Computed values

Compound & Space group & Case & Method & Remark & E$_b$ to the dislocation (E$_b$ > 0 attractive), E$_F$ − E$_{VBM}$ = 0.27 eV [eV] & E$_b$ to the dislocation (E$_b$ > 0 attractive), E$_F$ − E$_{VBM}$ = 5.28 eV [eV] \\
\hline
hexagonal aluminum nitride AlN & P6$_3$mc, hexagonal & N vacancy at the perfect basal screw dislocation, Burgers vector 1/3⟨11-20⟩, line along ⟨11-20⟩, core structure: shuffle set, in the middle of a six-membered ring, one defect per 12.4 Å of line & HSE06 on r²SCAN geometries & the same calculation in r2SCAN missed its lab check in Si & 2.77 & 3.22 \\